When SrZn3Al (I4mm) is calculated with PET-OMat-S (machine-learned potential), the elastic constant C44 is 20.01 GPa, the Poisson's ratio (Hill average) is 0.336, the longitudinal speed of sound in a polycrystal is 3.686 km/s, the transverse speed of sound in a polycrystal is 1.833 km/s and the elastic Debye temperature is 221.4 K.
We ran PET-MAD-S 1.6 (machine-learned potential) on AlInLi2Se4 (I-42m, #121) and found that its volume is 24.5 Å³/atom.